According to HSE06 on r²SCAN geometries, a Ga atom (bonded to 4 O; 3.71 Å from the defect) at interstitial H (charge -1; as H on metal; nearest metals In at 1.8 Å, Ga at 1.9 Å, Ga at 3.2 Å, In at 3.3 Å and Ga at 3.7 Å) in amorphous In-Ga oxide (In:Ga = 1:2) (remark: such values missed their lab check; a learned potential made the glass; usually not the lowest form at this charge) has a quadrupole coupling C_Q of ⁷¹Ga of 21.7 MHz. According to DFT (PBEsol), interstitial O next to interstitial O in diamond-cubic Ge (Fd-3m) (at the measured lattice, charge 0, Cs symmetry, local vibrational mode: the highest of 4, shared by the defect's O and O) has a harmonic wavenumber (64-site cell, one k-point) of 743 cm-1. At the rev-vdW-DF2//r²SCAN+rVV10 level, the etch step CF4(g) → CF3 (on 1 O and 1 Ti) + F (on 1 Ti) (CF4 breaking its C-F bond) on bare TiO<sub>2</sub> anatase (001) (1.28 nm² cell) (remark: not checked against measurements; a higher saddle may lie on the way; the saddle covers only a later part of the step) shows an activation barrier (from the adsorbed state) of 1.55 eV, a transition-state energy (relative to the separated reactants) of 1.41 eV and an overall barrier (largest rise from any state to a later one) of 1.55 eV. At the r2SCAN meta-GGA level, an In atom (bonded to 5 O and 1 H; to 6 O without the defect; 2.05 Å from the defect) at an O vacancy holding two H (charge 0; as two H on metals; the missing O was bonded to 2 In and 2 Zn; nearest metals In at 2.2 Å, In at 2.2 Å, Zn at 2.6 Å, Zn at 3.1 Å and In at 3.7 Å) in amorphous mixed oxide of indium, gallium and zinc in the atomic proportions 2:1:2 (remark: not checked against measurements; a learned potential made the glass; with the core hole its sign may differ) shows an initial-state In 1s binding-energy shift (relative to its element's mean in the defect-free film) of -0.08 eV and an initial-state In 1s binding-energy shift (relative to the same atom without the defect) of 0.09 eV.